Q: What does rev-vdW-DF2//r2SCAN+rVV10 give for isopropoxodimethylaluminium adsorbed on a full inhibitor layer of bis(dimethylamino)dimethylsilane (bound by SiMe2(NMe2)2 → SiC4H12N* + C2H6N*; 1.3 per nm²), less one molecule per cell, on clean W(110) surface (1.48 nm² cell) (remark: not checked against measurements)?
A: The ΔE_ads for the molecularly adsorbed state (negative = stable) is -2.33 eV.

Q: What does HSE06-D3(BJ)//r2SCAN+rVV10 give for MoO2Cl2 adsorbed on a full inhibitor layer of CF3C2H4SH (bound by CF3C2H4SH + NH2* → C3H4SF3* + NH3; 3.4 per nm²) on amorphous Si3N4 film surface with NH2 and NH site densities of 4.3 and 4.3 nm⁻², respectively (1.16 nm² cell) (remark: not checked against measurements; one patch of a glass that a learned potential made; the slab has a lower form)?
A: The ΔE_ads for the molecularly adsorbed state (negative = stable) is -0.52 eV.

Task: estimate the r2SCAN+rVV10 result for (tert-butylimido)tris(dimethylamido)tantalum adsorbed on bare Mo(110) (1.12 nm² cell).
Answer: ΔE_ads for the molecularly adsorbed state (negative = stable) -4.12 eV

Q: What does ωB97M-V//r2SCAN+rVV10 give for MoO2Br2 adsorbed on a full inhibitor layer of acetic acid (bound by AcOH + OH* → C2H3O2* + H2O; 3.4 per nm²) on amorphous SiO2 with 4.1×10¹⁴ OH/cm² (1.45 nm² cell) (remark: not checked against measurements; one patch of a glass that a learned potential made; the slab has a lower form)?
A: The ΔE_ads for the molecularly adsorbed state (negative = stable) is -0.96 eV.

Q: What does rev-vdW-DF2//r2SCAN+rVV10 give for TiI4 adsorbed on clean Ru(0001) surface (1.01 nm² cell) (remark: this method missed its lab check on desorption)?
A: The ΔE_ads for the molecularly adsorbed state (negative = stable) is -4.97 eV.

Q: What does rev-vdW-DF2//r2SCAN+rVV10 give for (1-ethyl-1,4-cyclohexadiene)(ethylbenzene)ruthenium adsorbed on a full inhibitor layer of aniline (bound by aniline → C6H6N* + ½ H2; 4.5 per nm²) on TiN(100) (clean surface) (1.78 nm² cell) (remark: not checked against measurements; its electronic state is in doubt)?
A: The ΔE_ads for the molecularly adsorbed state (negative = stable) is -0.52 eV.

Q: What does rev-vdW-DF2//r2SCAN+rVV10 give for tetrakis(dimethylamido)hafnium adsorbed on a full inhibitor layer of pivalic acid (bound by tBuCOOH → C5H9O2* + ½ H2; 3.4 per nm²), less one molecule per cell, on bare Cu(111) (1.48 nm² cell) (remark: not checked against measurements; the inhibitors move aside, over an unknown barrier)?
A: The ΔE_ads for the molecularly adsorbed state (negative = stable) is -0.92 eV.

Task: estimate the r2SCAN+rVV10 result for GeH4 adsorbed on amorphous Al2O3 with 7.2 OH per nm² (1.11 nm² cell) (remark: not checked against measurements; includes a surface proton's move; one patch of a glass that a learned potential made; the slab has a lower form).
Answer: ΔE_ads for the molecularly adsorbed state (negative = stable) -0.43 eV